crystal  system  method  remark  minimum log10 ratio of the uptake rate on Ru(0001) to that on SiOCH at 250 °C  minimum log10 ratio of the uptake rate on Ru(0001) to that on SiOCH at 350 °C  upper limit of the log10 uptake-rate ratio Ru(0001)/SiOCH at 250 °C  upper limit of the log10 uptake-rate ratio Ru(0001)/SiOCH at 350 °C
clean Ru(0001) vs. SiOCH modelled as methylated a-SiO₂ with 2.8 Si-CH₃/nm² and 1.4 OH/nm²  initial uptake of bis(acetylacetonato)dicarbonylruthenium after the inhibitor (dimethylamino)trimethylsilane (100 Pa; a full layer wherever it stays), precursor at 10 Pa  transition-state theory on optB88-vdW//r²SCAN+rVV10 (no better than guessing on published processes)  r2SCAN+rVV10 missed its lab check on sticking probabilities; first steps on ideal surfaces, not a film's selectivity; one patch of a glass that a learned potential made; the limits are for a further step that takes 1 s or no time; the slab may have a lower form; this approach missed its lab check on selectivity; uptake on Ru(0001) is rough; uptake on SiOCH is rough  9.8  6.2  11.5  9.7